## SrTeO4 (P21/c)
G₀W₀@r2SCAN results
theoretical smallest vertical QP gap minus fundamental QP gap (G₀W₀ without e–h interaction): 0.01 eV

## SrTa4O11 (P6322)
G₀W₀@r2SCAN results
theoretical smallest vertical QP gap minus fundamental QP gap (G₀W₀ without e–h interaction): 0.12 eV